We ran rSCAN on GeO₂ (I4₁/amd, No. 141) and found that its calculated minimum direct energy gap is 3.562 eV. When GeO2 (rutile, P42/mnm) is measured, the band gap is 4.68 eV. When Mg3ZnSe4 (P-43m) is calculated with AM05, the elastic constant C44 is 25.71 GPa, the Poisson's ratio from the Hill-averaged bulk and shear moduli is 0.340, the polycrystalline longitudinal sound velocity is 4.539 km/s, the transverse elastic wave velocity in the polycrystal is 2.237 km/s and the elastic-constant Debye temperature TD is 253.2 K. We ran rev-vdW-DF2 on Sb2STe2 (Cm) and found that its enthalpy of formation is -0.1 eV atom⁻¹. When ordered AlAs₀.₅Sb₀.₅ (C222, No. 21) is calculated with PET-OMat-S (machine-learned potential), the lowest zone-centre optic mode frequency (negative when imaginary) is 70.86 cm⁻¹. We ran r2SCAN on Cs2ZrPCl (P-6m2) and found that its enthalpy of formation is -1.0 eV atom⁻¹. We ran r2SCAN on B33 ZrCu (+3% biaxial strain parallel to (100), zero out-of-plane strain) and found that its average nearest-neighbour interatomic distance is 2.700 angstrom, its distance from copper to the closest atom in its first coordination shell is 2.595 angstrom and its largest Cu–ligand distance in the first coordination shell is 3.236 angstrom. When HgIr₄Zr (F4̄3m, No. 216) (lattice fixed to that of ZrIr₄In) is calculated with LDA, the average nearest-neighbour interatomic distance is 2.722 angstrom and the avg. NN distance at the Hg site (16 neighbors) is 3.057 angstrom. We ran PBEsol on AuPd (R3̄m, No. 166) (+0.5% (0001) biaxial strain) and found that its εzz (z normal to the (0001) plane) is -0.501 %. We ran PW91 on a nanosheet of TlBr (under an in-plane biaxial strain of +3.2%) and found that its calculated minimum direct energy gap is 3.079 eV. We ran PBEsol on Ti₂GaTlS₆ (Pmm2, No. 25) (ε_[100] = -1.5%, uniaxial) and found that its strain energy is 0.809 meV/atom and its applied uniaxial stress (σ > 0 for tension) is -1.065 GPa. When PdPtIr₂Si₄ (Pm, No. 6) (+1.6% (001) biaxial strain) is calculated with r2SCAN, the cell parameter a is 5.554 angstrom, the lattice parameter b is 3.583 angstrom, the lattice parameter c is 5.988 angstrom, the ρ_calc is 11.13 g/cc, the average nearest-neighbour interatomic distance is 2.412 angstrom and the distance from platinum to the closest atom in its first coordination shell is 2.442 angstrom. When CdSiMoO₆ (P312, No. 149) is calculated with PBEsol, the G_VRH is 53.75 GPa, the E_VRH is 143.0 GPa, the elastic constant C11 is 298.5 GPa, the elastic constant C12 is 163.0 GPa and the elastic constant C13 is 78.51 GPa. We ran PBE on MnTiSr₂O₆ (P4/mmm, No. 123) (sheared by +1.5% between the [110] and [001] axes) (remark: not the ground state) and found that its magnetic moment is 0.3 μB/atom. We ran r²SCAN+rVV10 on KLiMn3O6 (C2) and found that its maximum site-projected spin moment is 3.671 μ_B. We ran LDA on ε-Sn₂Au (-0.75% (001) biaxial strain) and found that its electronic DOS in a window of about ±0.4 eV centered on the Fermi energy is 0.400 states/eV per atom. We ran PBEsol on AgNaH₂O₂ (Pma2, No. 28) (+2.4% biaxial strain parallel to (010), zero out-of-plane strain) (remark: doubtful) and found that its harmonic average of the effective mass of holes over crystal directions is 2.434 mₑ. When HfTiS4 (I-4m2) (+1% biaxial strain in the (100) plane) is calculated with HSEsol, the calculated minimum direct energy gap is 0.964 eV. We ran PET-OMat-S (machine-learned potential) on ZrHfAs₃Se (P4mm, No. 99) (+2% (110) biaxial strain) and found that its strain energy is 11.23 meV/atom and its average in-plane stress (σxx + σyy)/2 (tensile > 0) is 4.363 GPa. When BiLi₂SbO₆ (R3, No. 146) (lattice fixed to that of Li₂BiAsO₆) is calculated with PBEsol, the conduction-band effective mass is 0.47 mₑ. We ran LDA on CuAu-I ordered In₀.₅Ga₀.₅As (P4̄m2, No. 115) (ε_[110] = +3%, uniaxial) (remark: doubtful: it includes the strain energy of another functional's geometry) and found that its strain energy is 7.089 meV/atom. When GaAlY₆C₂ (Fm3̄m, No. 225) is calculated with r²SCAN+rVV10, the G_VRH is 71.39 GPa, the E_VRH is 167.4 GPa, the elastic constant C11 is 191.6 GPa, the elastic constant C12 is 32.02 GPa, the elastic constant C44 is 66.30 GPa and the Poisson's ratio from the Hill-averaged bulk and shear moduli is 0.172. We ran PBE on TaNb₂VO₈ (P2/m, No. 10) (ε_[100] = +1%, uniaxial) (remark: doubtful) and found that its magnetic moment is 0.0 μB/atom. When ordered InSe₀.₅S₀.₅ (R3m, No. 160) is calculated with PBE+D3(BJ), the V/N is 27 Å³/atom. When TiSi₅C₆ (P3m1, No. 156) (ε_[112̄0] = +0.5%, uniaxial) is calculated with PBEsol, the strain energy is 0.292 meV/atom and the applied uniaxial stress (σ > 0 for tension) is 1.960 GPa.